DFT results

AuAtO2 [C2/m, no. 12]
functional: r²SCAN+D4
magnetic moment per atom: 0.00 μB per atom

TiNb [Cmmm, no. 65]
functional: DFT-r2SCAN
magnetic moment per atom: 0.57 μB per atom

C7H8S2 [P1, no. 1]
functional: r²SCAN+D4
magnetic moment per atom: 0.00 μB per atom

ThCoB4 [Cmmm, no. 65]
functional: DFT-r2SCAN
magnetic moment per atom: 0.00 μB per atom

Ti3Nb4Sn [Im-3m, no. 229]
functional: DFT-PBE
magnetic moment per atom: 0.00 μB per atom

ScTiFe3Ge [P63mc]
functional: DFT-r2SCAN
magnetic moment per atom: 0.73 μB per atom

ZrV4C4 [I4/m, no. 87]
functional: DFT-PBEsol
magnetic moment per atom: 0.00 μB per atom

Rb2HgNiF6 [P4/mmm, no. 123]
functional: r²SCAN+U
magnetic moment per atom: 0.00 μB per atom

KSbP2S6 [P21, no. 4]
functional: DFT-r2SCAN
magnetic moment per atom: 0.00 μB per atom

YbIBr [I4/m, no. 87]
functional: r²SCAN+rVV10
magnetic moment per atom: 0.00 μB per atom

TaOsIrZn [F-43m, no. 216]
functional: DFT-PBE
magnetic moment per atom: 0.00 μB per atom

WReOs7Pd [Amm2, no. 38]
functional: DFT-PBE
magnetic moment per atom: 0.00 μB per atom